First-principles data

Task: estimate the PBE result for Hf2TaNbC2N2 (space group No. 160) (2 + 2 superlattice).
Answer: density of states within about 0.4 eV of the Fermi energy 0.305 states/eV per atom

Q: What does PBE give for ordered Cd0.5Zn0.5Te (space group No. 156) (remark: doubtful: it includes the strain energy of another functional's geometry)?
A: The formation enthalpy is -0.4 eV atom⁻¹.

Task: estimate the PBEsol result for BaNi2As2 (space group No. 12).
Answer: density of states within about 0.4 eV of the Fermi energy 0.693 states/eV per atom

Q: What does PBEsol give for TaSiC2 (space group No. 186)?
A: The volume is 12 Å³/atom.

Task: estimate the r2SCAN result for Ru4Zn2SnGe (space group No. 123) (2 + 2 superlattice).
Answer: volume 14 Å³/atom

Q: What does r2SCAN give for Re6GaIr (space group No. 129) (2 + 2 superlattice)?
A: The density of states within about 0.4 eV of the Fermi energy is 0.821 states/eV per atom.

Task: estimate the PET-MAD-S 1.6+D3(BJ) (machine-learned potential) result for cubic perovskite MgAgF3 (space group No. 221).
Answer: formation enthalpy -2.8 eV atom⁻¹

Task: estimate the r2SCAN result for HfTiPdZn (space group No. 99) (1 + 1 superlattice).
Answer: density of states within about 0.4 eV of the Fermi energy 0.860 states/eV per atom

Q: What does PBEsol give for ordered Ge0.5Si0.5O2 (space group No. 31)?
A: The formation enthalpy is -2.2 eV atom⁻¹.

Task: estimate the PET-MAD-S 1.6 (machine-learned potential) result for ordered Mo0.5W0.5B2 (space group No. 187) (2 + 2 superlattice).
Answer: θD^el 700.8 K

Task: estimate the PBEsol result for Mg3Zn3S4Se2 (space group No. 146) (2 + 2 superlattice).
Answer: average electron effective mass 0.18 m_0

Task: estimate the MACE-MPA-0 (machine-learned potential) result for CrMoNi6 (space group Pmm2) (1 + 1 superlattice).
Answer: volume 12 Å³/atom

Task: estimate the rev-vdW-DF2 result for TiMo2RuC2 (space group Imm2).
Answer: calculated Eg 0.0 eV

Q: What does r2SCAN give for simple hexagonal Sn?
A: The density of states within about 0.4 eV of the Fermi energy is 0.466 states/eV per atom.

Q: What does RPBE give for bcc W?
A: The density of states within about 0.4 eV of the Fermi energy is 0.467 states/eV per atom.

Q: What does PBE give for TiTaC (space group No. 65)?
A: The mass density is 9.773 g/cm3, the nearest-neighbor distance averaged over all atoms is 2.135 Å, the a-axis length is 7.135 Å, the b-axis length is 7.281 Å, the c-axis lattice parameter is 3.151 Å and the average distance between C and its 6 nearest neighbours is 2.148 Å.